DFT results

We ran GGA-PBEsol on Ag at the Σ9 (111)/(-1-15)[1-10] asymmetric tilt grain boundary in fcc Cu (1.0 solute atoms per nm²) (remark: the same calculation in r2SCAN missed its lab check; a lower structure may exist) and found that its segregation energy at the most favorable segregation site, referenced to the lowest-energy bulk Cu site (negative means segregation is favorable) is -0.43 eV.